- wurtzite GaN with Lu on 41.7% of the cation sites, stress-free, one quasi-random Ga28Lu20N48 cell: r²SCAN (remark: not checked against measurements) electromechanical coupling kt² 12.0 %
- Ti_Al in RuAl(110) (Al/Ru-terminated, site depth 4.2 Å): BEEF-vdW on rescaled rev-vdW-DF2 geometries (remark: the same calculation in rev-vdW-DF2 missed its lab check on pure metals) substitution energy (Ti taken from solid Ti, Al returned to solid Al) -0.54 eV
- Mo(CO)2(g) dissociating to Mo(CO)(g) and CO(g): B2GP-PLYP-D3(BJ)//ωB97X-D3(BJ) (remark: not checked against measurements; a ground state's spin is unsure) bond dissociation energy at 0 K 2.16 eV
- polar orthorhombic (Pca21) HfO2 with Y on 12.5% of the cation sites and F on 6.25% of the anion sites, zero external stress, one Hf28Y4O60F4 SQS supercell, one domain, index 1 for the long axis and 3 for the polar axis, pointing along P relative to fluorite: GGA-PBEsol (remark: not checked against measurements) elastic constant C11 373 GPa, elastic constant C22 371 GPa, elastic constant C33 369 GPa, elastic constant C23 130 GPa, elastic constant C13 119 GPa, elastic constant C12 148 GPa
- H2SO4-aided reaction of Si(NHSiH3)2F-NHSiH3 (SiN cluster model) with liquid water to break the Si-N bond, 3 additional explicit water molecules, 1 M preassociated etchant, associative pathway: ωB97M-V/SMD//B3LYP-D4 (remark: this method missed its lab check; ωB97M-V's Si-N barriers are far below those from measured etch rates) gas-phase electronic part of the Gibbs energy barrier at 25 °C 128.3 kJ/mol, continuum solvation part of the Gibbs energy barrier at 25 °C -55.7 kJ/mol, zero-point part of the Gibbs energy barrier at 25 °C -6.1 kJ/mol, thermal enthalpy part of the Gibbs energy barrier at 25 °C -4.2 kJ/mol, entropic (-TΔS) part of the Gibbs energy barrier at 25 °C 7.2 kJ/mol
- C-for-N substitution in a suspended h-BN monolayer: HSE (remark: not checked against measurements) formation energy when neutral (from graphite and N2 gas) 4.41 eV
- Ce-substituted Pca2₁ HfO2, 6.25% of cation sites, (111)-oriented film, ε = +2% (biaxial), one Hf30Ce2O64 special quasirandom structure, monodomain, x1 along the long cell axis, x3 along P referenced to fluorite: r²SCAN (remark: not checked against measurements) piezoelectric constant e33 -1.51 C/m², piezoelectric constant e31 -3.03 C/m², piezoelectric constant e32 -1.79 C/m², piezoelectric constant e15 -0.52 C/m², piezoelectric constant e24 0.59 C/m²
- a-GaZnO (Ga:Zn = 1:1), Zn atom (bonded to 4 O; 3.88 Å from the defect) at interstitial H (charge +1; as a hydroxyl; nearest metals Ga at 2.4 Å, Ga at 2.4 Å, Ga at 2.9 Å, Ga at 3.1 Å and Ga at 3.7 Å): r²SCAN (remark: not checked against measurements; a learned potential made the glass; without the cell's charged background, about 0.2 eV higher per unit of positive charge; with the core hole its sign may differ) initial-state Zn 1s binding-energy shift (relative to its element's mean in the defect-free film) 0.24 eV, initial-state Zn 1s binding-energy shift (relative to the same atom without the defect) 0.03 eV
- Si(100)-(2×1):H,OH (one of each per dimer, OH at the same end of every dimer in a row), band of the O-H stretch of OH bonded to Si (one mode per cell) at the reacting site after the step O-H* + HfCl4 → O-HfCl3* + HCl, cell area 1.2 nm²: GGA-PBEsol (remark: not checked against measurements; the product may have lower forms) infrared intensity (per cell, field normal to the surface) 25 km/mol
- gas-phase reaction AlH2(dmap) → AlH(CH3N(CH3)CH2CH(CH2)O) + H2, dmap: 1-dimethylamino-2-propoxide: PBE0-D3(BJ) magnitude of the transition state's imaginary frequency 1279 cm-1, C-H distance in the transition state (breaking bond) 1.563 Å, Al-H distance in the transition state (breaking bond) 1.86 Å, H-H distance in the transition state (forming bond) 1.019 Å
- cubic AsGa, vacant As site next to N on the As site, in the most stable geometry along its diffusion pathway: HSE (remark: a rival form or path lies close; the same calculation in r2SCAN missed its lab check) relaxation volume (charge +1, Fermi level at the valence band top) -36.1 Å³, relaxation volume (charge +1, Fermi level at the conduction band bottom) -17.2 Å³
- a-GaZnO (Ga:Zn = 5:1), O atom (neighbours Ga at 1.88 Å (which has 4 O), Ga at 1.89 Å (3 O), Ga at 1.95 Å (5 O); 3.02 Å from the defect) at an O vacancy (charge +1; the missing O was bonded to 2 Ga and 1 Zn; nearest metals Ga at 1.9 Å, Ga at 2.0 Å, Zn at 2.5 Å, Ga at 3.0 Å and Ga at 3.2 Å): LAK on r2SCAN geometries (remark: a learned potential made the glass; this form is never the stable one in HSE06) net s spin on the atom (in its PAW sphere) 0.007 electrons, net p spin on the atom (in its PAW sphere) 0.043 electrons
- Mn solute at the Σ5 (310)[001] STGB in bcc Mo, substitutional solute on the Mo site, 1.27 atoms nm⁻²: r2SCAN + Landauer transport (remark: this method missed its lab check on pure metals' clean boundaries; the functionals differ widely on the added resistance; what a magnetic solute adds depends strongly on the functional; the functionals differ on the solute's moment; may not be converged) specific resistance of one spin channel alone (spin up) 1.61 fΩ m², specific resistance of one spin channel alone (spin down) 1.43 fΩ m²
- NTi (space group Fm-3m, No. 225), free-standing (110) slab, 1.8 nm thick,, 12 monolayers: RPBE on rescaled r2SCAN geometries (remark: functionals differ widely on its moments) density of states at the Fermi level 0.497 states/(eV atom)
- *CH3C(CH2)(CH3)N → *CH3C(CH2)CH3 + *N on Mo5Si3(110) (Si-terminated): rev-vdW-DF2 (remark: this method missed its lab check) activation barrier from the adsorbed reactant 1.01 eV
- V_O filled by two H in amorphous In-Zn-O, In:Zn = 5:1: HSE (remark: a learned potential made the glass; not checked against measurements; a larger cell would probably lower r2SCAN's barrier at some sites) standard deviation over sites of the lowest single-hop barrier (charge 0, from two H on metals to one H on metal and a hydroxyl) 0.22 eV